Computed values

Within HISS, nitrogen vacancy near the Al₂O₃/GaN(0001) interface (6.1 Å inside GaN from its N-polar (0001̄) interface with Al₂O₃ (interface 2), bonded to 4 Ga) (remark: one site in one model; a metastable level in HSE06; the same calculation in HSE06 missed its lab check) is found to have a thermodynamic charge transition level ε(+2/+1) referenced to the GaN valence band maximum of 1.10 eV.
Within HISS, oxygen vacancy near the SiO₂/GaN(11̄00) interface (z = 2.2 Å into a-SiO₂ (z = 0 at interface 2), bonding neighbors: 2 Si) (remark: one site in one model; a metastable level in HSE06; the same calculation in HSE06 missed its lab check) is found to have a thermodynamic charge transition level ε(+2/+1) referenced to the GaN valence band maximum of 1.31 eV and a thermodynamic charge transition level ε(+1/0) referenced to the GaN valence band maximum of 1.34 eV.
an N vacancy with added F near the interface of pseudomorphic Al0.25Ga0.75N on GaN(0001) (at a depth of 1.6 Å in GaN, measured from interface 1 between its Ga face (0001) and Al₀.₂₅Ga₀.₇₅N) was studied in HSE06 (remark: one site in one model; this method missed its lab check), where its thermodynamic charge transition level ε(+2/0) referenced to the GaN valence band maximum equals 2.68 eV.
Within HSE06, V_N near the interfaces of Si₃N₄ on polar-terminated GaN (depth 1.4 Å in GaN, interface 1 = Ga-polar (0001) GaN meeting Si₃N₄, 4 Ga nearest neighbours) (remark: one site in one model; this method missed its lab check) is found to have a thermodynamic charge transition level ε(+3/+1) referenced to the GaN valence band maximum of 0.44 eV, a (+3/+1) charge transition level below the CBM of GaN of 2.77 eV, a thermodynamic transition level ε(+3/+1) relative to the valence band maximum of amorphous Si₃N₄ of -0.09 eV, a (+3/+1) charge transition level below the CBM of amorphous Si₃N₄ of 4.54 eV, a thermodynamic charge transition level ε(+1/0) referenced to the GaN valence band maximum of 3.02 eV and a (+1/0) charge transition level below the CBM of GaN of 0.19 eV.
Within HISS, a •N≡Ga3 center near the interface of HfO₂ on GaN(0001) (at a depth of 1.2 Å in GaN, measured from interface 2 between its N face (0001̄) and HfO₂) (remark: one site in one model; the same calculation in HSE06 failed its lab check on Si and SiC) is found to have a thermodynamic charge transition level ε(0/-1) referenced to the GaN valence band maximum of 1.21 eV.
a near-interface H_i at the GaN(0001)/pseudomorphic Al₀.₅Ga₀.₅N interface (Ga-polar (0001) GaN/Al₀.₅Ga₀.₅N interface #1, site 5.3 Å into GaN, 1-fold coordinated to N at q = +1, 3-fold to Ga at q = -1) was studied in r2SCAN (remark: one site in one model; a metastable level in HSE06; the same calculation in HSE06 missed its lab check), where its thermodynamic charge transition level ε(0/-1) referenced to the GaN valence band maximum equals 1.49 eV.